DFT results

Q: What does r²SCAN give for perovskite BiRhO3 (001) (slab thickness = 8.0 Å)?
A: The ionization potential is 4.18 eV.

Task: estimate the r2SCAN+D3(BJ) result for InGa2P3 (100) in C2/m (slab thickness = 11.9 Å).
Answer: ionization potential 4.82 eV

Q: What does HSE12s give for KAsSeO6 (11-20) in P312 (slab thickness = 9.7 Å)?
A: The ionization potential is 8.77 eV.

Task: estimate the HSE06+D3(BJ) result for a 2D slab of Ga2TeS in P6_3mc (layer count 2) (remark: doubtful).
Answer: ionization potential 4.83 eV